First-principles data

With vdW-DF, we obtain for the neutral oxygen interstitial in cubic HfS₂ (hafnium(IV) sulfide) (Fd-3m, #227) (24-atom cell, S-rich) (remark: doubtful: it includes the strain energy of another functional's geometry) a formation energy of -0.88 eV.
With r2SCAN, we obtain for a neutral missing oxygen atom (next to 2 Nb) in monoclinic Ca₂Nb₃O₈ (C2/m, #12) (26-atom cell, from the pure elements) (remark: doubtful: a missing or small moment may come from starting with too little spin, or none) a formation energy of 6.08 eV.
With PBEsol+D3(BJ), we obtain for a neutral gallium-on-phosphorus antisite defect (site 6 of 6) in triclinic Ga₂Al₂P₃As (P1, #1) (32-atom cell, from the pure elements) (remark: doubtful: it includes the strain energy of another functional's geometry) a formation energy of 3.48 eV.
With HSE06, we obtain for a neutral Ti vacancy (site 2 of 2) in Ti6C5O (C2/m) (36-atom cell, from the pure elements) (remark: doubtful: it includes the strain energy of another functional's geometry) a formation energy of 7.04 eV.
With r²SCAN+SOC, we obtain for a neutral missing gallium atom in tetragonal Ti₂Ru₃Ga (P4/mmm, #123) (24-atom cell, from the pure elements) a formation energy of 3.64 eV.
Calculations on a neutral missing selenium atom (next to 3 Hg and 1 Zn) in trigonal Hg₂ZnSe₃ (P3m1, #156) (24-atom cell, from the pure elements) with AM05 (remark: doubtful: it includes the strain energy of another functional's geometry) yield a formation energy of 2.02 eV.
Calculations on a neutral missing magnesium atom (site 3 of 3) in tetragonal Ba₂Mg₄GaSn₃ (P-4m2, #115) (30-atom cell, from the pure elements) with r2SCAN (remark: doubtful: the cell's symmetry or starting geometry may have kept it from a lower structure) yield a formation energy of 1.04 eV.
With HSE06, we obtain for a neutral chromium-on-arsenic antisite defect (next to 3 Cr and 6 Ti) in hexagonal TiCrAs (P-62m, #189) (27-atom cell, from the pure elements) (remark: doubtful: it includes the strain energy of another functional's geometry) a formation energy of 3.99 eV.